{"formula": "interstitial hydrogen close to the interface of a-HfO2 on 1L WS2", "case": "0.4 Å into the monolayer WS2 from interface 2, bonded to 1 O at charge +1, bonded to 1 Hf at charge -1", "xc": "HSE06+D3(BJ)", "remark": "one site in one model; a metastable level; this method missed its lab check; includes rebonding", "unrelaxed 0 → -1 transition level above the valence band of monolayer WS2 [eV]": 1.78, "reorganisation energy released in charge state -1 after vertical charge transition from 0 [eV]": 0.41, "unrelaxed -1 → 0 transition level above the valence band of monolayer WS2 [eV]": 0.36, "reorganisation energy released in charge state 0 after vertical charge transition from -1 [eV]": 1.01, "ΔQ between the relaxed geometries of charge states 0 and -1 [amu^½ Å]": 5.1}